Calculations on the gas-phase protolysis Ni(tmeda)Cl2 + HN(CH3)2 → Ni(N(CH3)2)(tmeda)Cl + HCl (tmeda: tetramethylethylenediamine) with ωB97X-D3(BJ) yield a Ni-Cl distance (reacting bond in the first reactant) of 2.21 Å, a Ni-Cl Mayer bond order (reacting bond in the first reactant) of 0.83, a Hirshfeld charge on the Ni in the first reactant of 0.28 e, a H-N distance (reacting bond in the second reactant) of 1.01 Å and a H-N Mayer bond order (reacting bond in the second reactant) of 0.98.
With ωB97X-D3(BJ), we obtain for the gas-phase ligand exchange NiCl2 + CH3CH(CH3)OH → Ni(CH3CH(CH3)O)Cl + HCl a Ni-Cl distance (reacting bond in the first reactant) of 2.07 Å, a Ni-Cl Mayer bond order (reacting bond in the first reactant) of 1.15, a Hirshfeld charge on the Ni in the first reactant of 0.41 e, a H-O distance (reacting bond in the second reactant) of 0.96 Å and a H-O Mayer bond order (reacting bond in the second reactant) of 0.98.